{"formula": "surface obtained by adding 2.2 Br atoms per nm² to bare Al(110)", "case": "recoil ejection of AlBr from the surface, kick along the outward normal to the group AlBr as a whole, which has 7 Al-Al bonds to the surface and whose Al lies 2.31 Å below the highest atom, 0.90 nm² cell at 0 K", "xc": "r²SCAN molecular dynamics", "remark": "not checked against measurements", "outward kinetic energy left to the AlBr once it has escaped (estimated after a recoil of 2.786 eV) [eV]": 0.07, "outward kinetic energy left to the AlBr once it has escaped (estimated after a recoil of 2.963 eV) [eV]": 0.24, "outward kinetic energy left to the AlBr once it has escaped (estimated after a recoil of 3.71 eV) [eV]": 0.98}